free-standing rutile (P42/mnm) GeO2(110) slab with 8 cation layers, adsorbate-free / r2SCAN+rVV10 (remark: not checked against measurements; the k-mesh can miss a band edge) / E_vac − E_VBM averaged over both surfaces: 8.20 eV / χ (mean of both faces): 6.04 eV / calculated electronic band gap (counting any surface states): 2.2 eV
monoclinic InGaZnO4 in P2/m, monoclinic, complex formed by a Li-on-Zn substitution and a Li-on-Zn substitution, cation-ordered structure, total magnetic moment 1 μB for q = +1 and 0 μB for q = 0 / HISS + one-dimensional multiphonon theory with HSE06 coupling (remark: other routes probably dominate; such values missed their lab check badly, and real capture can be far faster) / direct nonradiative multiphonon electron capture cross section at T = 300 K, initial charge state +1: 1.1e-21 cm²
clean buckled-dimer Ge(100)-p(2×2), reaction AlCl3 → AlCl2* + Cl* (dissociative adsorption), 1.28 nm² surface cell / r2SCAN+rVV10 / product-state bond length of the newly formed Al–Ge bond: 2.40 Å / product-state bond length of the newly formed Cl–Ge bond: 2.19 Å
stibnite Sb2S3 in Pnma, Au on Sb's site, on the 4c site with 6 S neighbours at a mean 2.84 Å / r2SCAN+rVV10 with HSE06 band edges (remark: a further charge may be stable) / lowest stable defect charge state: -2 e
first transition state in the aqueous oxidation of the Si-C bond of Si(OH)F2-CH3 (a cluster model of a low-k organosilicate) by HO2⁻, 3 further explicit waters, etchant at 1 mol/L, multistep oxidation; at this point: Si-O forms / B3LYP-D4/C-PCM / internuclear distance of the scissile Si–C bond to the leaving group: 1.837 Å / magnitude of the unstable-mode frequency: 73 cm-1 / r(Si–O, forming): 2.848 Å / angle θ between the incipient bond and the bond to the leaving group (LG): 80 deg
non-crystalline SiO2 with 2.1 O–Si(CH3)3 and 2.1 OH per nm², one impact of a neutral 50 eV Ar atom, 0° incidence (along the normal), aimed 0.1 Å from the top Si atom, passing an H 1.8 Å above the top at 1.55 Å and another H 1.9 Å above the top at 1.67 Å, slab temperature 0 K / r2SCAN molecular dynamics (remark: the total energy wasn't well conserved; one trajectory, not a mean; a learned potential made the glass) / highest recoil energy among the slab's oxygen atoms: 13.64 eV / highest recoil energy among the slab's silicon atoms: 15.98 eV / highest recoil energy among the slab's hydrogen atoms: 1.25 eV / highest recoil energy among the slab's carbon atoms: 4.57 eV
InGaZnO4 (R3m) with B on 25% of the Zn sites (3.1×10²¹ cm⁻³), crystal with Ga and Zn in separate layers, periodic array of neutral dopants, at the undoped r2SCAN lattice, site symmetry m, no spin-orbit coupling / HSE06 on r2SCAN geometries (remark: not checked against measurements; the host is distorted throughout the cell; another form is close in energy, and other methods may prefer it) / height of the Fermi level above the conduction band bottom: 2.014 eV
amorphous Ga-Zn-O with Ga:Zn = 2:1, O atom (neighbours Ga at 1.81 Å (which has 4 O), Ga at 1.86 Å (4 O), Zn at 1.99 Å (4 O)), quenched sample no. 6, free of defects, convolved with a 1 eV broadening function, energies calibrated on the observed peak of ZnO / r2SCAN with half a core hole (remark: not checked against measurements; a learned potential made the glass) / oxygen K-edge photoabsorption cross section at peak 1 of 2: 1.67 Mb / peak absorption cross section at the oxygen K edge (2nd peak out of 2): 0.46 Mb
interstitial H near the interface of Si3N4 on Si(111), 0.9 Å into the amorphous Si3N4 from interface 1, bonded to 1 N at charge +1, bonded to 1 N at charge -1, Fermi level at the VBM of Si, against H2 molecules / DFT (r2SCAN) (remark: one site in one model; not checked against measurements) / defect formation energy E_f for q = +1: -0.71 eV
Mo(110), with half a layer of O in threefold hollows (2×1), one impact of a neutral 25 eV Ar atom, incident along the normal, on a line that passes 0.97 Å from Mo 0.1 Å below the top and 1.70 Å from Mo at the top, slab at 0 K, depths below the host's highest atom, negative above it / r2SCAN molecular dynamics (remark: one trajectory, not a mean) / projectile d_NN (t = 1.2 fs): 3.75 Å / projectile d_NN (t = 7.1 fs): 3.28 Å / projectile d_NN (t = 13 fs): 2.88 Å / projectile d_NN (t = 19 fs): 2.33 Å / projectile d_NN (t = 25.4 fs): 1.80 Å / projectile d_NN (t = 30.2 fs): 1.64 Å
otherwise H-covered Si(110), band of the Si-H stretch of SiH bonded to Ge and two Si (one mode per cell) beside the reacting site before the step SiH2Cl2(g) → SiH2Cl* + Cl* (at two bonded surface atoms (bare Si and bare Ge)), 1.3 nm² cell / r2SCAN+rVV10 (remark: not checked against measurements) / out-of-plane IR intensity per cell: 4.8 km/mol
cubic Ta in Im-3m, cubic, bound vacancy–phosphorus pair, equilibrated vacancies, P_PH3 = P_H2 = 1 bar, provided no compound phase forms / r2SCAN+rVV10 on rescaled r2SCAN geometries (remark: not checked against measurements; beyond the dilute limit, so only a formal value) / log₁₀ solubility of P (P/host atomic ratio) at 100 °C: 13.3 / log₁₀ solubility of P (P/host atomic ratio) at 400 °C: 8.1 / log₁₀ solubility of P (P/host atomic ratio) at 800 °C: 5.9
4H-SiC(0001), with one H on each top Si atom, reaction Si-H* + InMe3 → Si-InMe2* + CH4 (ligand exchange on a hydrogen-ended surface), 0.98 nm² supercell / transition-state theory on RPBE//r2SCAN+rVV10 (remark: not checked against measurements; on the hexagonally stacked one of this polytype's two terraces) / log10 of the number of barrier crossings per second per free site from the gas at 1 Torr and 100 °C: -30.2 / log10 of the number of barrier crossings per second per free site from the gas at 1 Torr and 200 °C: -23.9 / log10 of the number of barrier crossings per second per free site from the gas at 1 Torr and 300 °C: -19.7 / log10 of the number of barrier crossings per second per free site from the gas at 1 Torr and 400 °C: -16.7
amorphous Ni45Al30N25 (a-Ni45Al30N25), melt-quenched, collinear ferromagnetic initialisation / DFT-PBEsol (remark: its elements have begun to separate, so it may depend on the cell's size; a learned potential made the glass) / minimum N–N interatomic distance: 2.66 Å / N–Al distance of closest approach: 1.79 Å / N–Ni distance of closest approach: 1.76 Å / minimum Al–Al interatomic distance: 2.49 Å / Al–Ni distance of closest approach: 2.26 Å / minimum Ni–Ni interatomic distance: 2.24 Å
gold ad-atom on a free-standing MoSi2N4 sheet one layer thick / hybrid DFT (HSE06) (remark: not checked against measurements) / neutral defect formation energy referenced to fcc Au: 2.86 eV
Sr-doped polar orthorhombic Hf0.5Zr0.5O2 (Pca2₁) with Sr on 3.12% of cation sites and charge-compensating vacancies on 1.56% of O sites, in-plane lattice fixed to the polar phase's (001) plane at 0% biaxial strain, most stable orientation of this phase, one Zr16Hf15SrO63 special quasirandom structure / HSE06 on r2SCAN+rVV10 geometries (remark: not checked against measurements) / highest occupied level relative to that of the polar Pca2_1 film, aligned at the anions: 0.00 eV / conduction band edge relative to that of the polar Pca21 film, with levels aligned at the anions: 0.00 eV
Mo on Pt(111)-supported pseudomorphic bilayer Ag (one adatom) / DFT-PBEsol (remark: the added element's arrangement is assumed) / distance to the closest Ag atom at the transition state for the easiest surface hop: 2.70 Å / transition-state height above the clean surface's topmost atom, for the lowest-barrier hop: 2.15 Å / Bader charge at the saddle point of the lowest-barrier hop: 0.43 e / unsigned Hirshfeld spin moment of the adatom in the transition state for the easiest hop: 4.30 μB
transition state for the gas-phase protolysis reaction BHBr2 + H2 → BH2Br + HBr, S = 0 pathway / ωB97X-D3(BJ) / B···Br separation in the bond undergoing cleavage: 2.28 Å / Mayer bond index of the breaking B···Br bond: 0.66 / length of the breaking H–H bond: 1.15 Å / breaking-bond H-H bond order (Mayer): 0.26 / length of the developing boron–hydrogen bond: 1.26 Å / Mayer's bond order for the nascent boron-hydrogen bond: 0.66
monoclinic HfO2(001) on amorphous SiO2, Si atom (bonded to 4 O at 1.61 to 1.65 Å; 2.6 Å from the defect's centre; 1.2 Å into the amorphous SiO2 from the interface) at an O vacancy (charge +2; 0.6 Å into the amorphous SiO2 from the interface) in a stack / HSE06 ΔSCF (remark: atoms' shifts narrowly missed their lab check; one small model of the interface; the frozen core made Si's shifts 12% too large in test molecules) / Si 2p BE shift vs. the same atom without the defect: 1.47 eV
EtSH adsorbed on bare Cu(110), coverage 0.93 per nm², intact / r2SCAN+rVV10 / closest bonding distance of adsorbate S to surface Cu: 2.24 Å / maximum adsorption-induced S–H bond length change: 0.010 Å
elementary step HCOOH* → COOH* + H* on CH2CHCH2-covered Ru(0001) with 2.9 preadsorbed CH2CHCH2 per nm², surface cell area 1.02 nm² / harmonic transition-state theory on RPBE//rev-vdW-DF2 / log10 of the rate constant of the forward reaction in s⁻¹ at 200 °C: 4.2 / log10 of the rate constant of the forward reaction in s⁻¹ at 300 °C: 5.6 / log10 of the rate constant of the forward reaction in s⁻¹ at 400 °C: 6.6 / log10(k_rev/s⁻¹) at 300 °C, per site at unit coverages: 3.3
β-Si3N4(0001) with 6.0 NH2 and 6.0 NH per nm², N atom (in C2CoNO3; bonded to O and Co) of the adsorbed product of the step Co(CO)3(NO) → Co(CO)2(NO)* + CO, coverage 0.67 per nm² / HSE06 ΔSCF on r2SCAN+rVV10 geometries (remark: not checked against measurements; the product may have lower forms; less sure, as electrons probably drifted into a level that the hole pulls down) / XPS chemical shift of N 1s vs. N bonded to O and Co in the free Co(CO)3(NO) molecule: -3.25 eV
an O vacancy with added N near the interface of amorphous Al2O3 on amorphous InGaZnO4, 0.6 Å into the amorphous Al2O3 from interface 1 / hybrid DFT (HSE06) (remark: one site in one model; the passivant doesn't stay bonded at the defect; includes a wider rearrangement of the stack; an unsure charge correction; its depth differs with its charge; this method missed its lab check) / +5/-1 CTL referenced to the VBM of amorphous InGaZnO4: 1.95 eV
wurtzite ZnO in P63mc, Cu on Zn's site next to Li on Zn's site, charge -1, spin 1/2, about Cs symmetry, nucleus: Cu with 4 O at 1.86 to 2.02 Å, part of the defect and with the most spin / DD-PBE0 on HSE06 geometries (remark: transition-metal guests' couplings missed their lab check; the orbital term is left out, and may be large) / ⁶³Cu anisotropic hyperfine constant b (A∥ = a + 2b): 294 MHz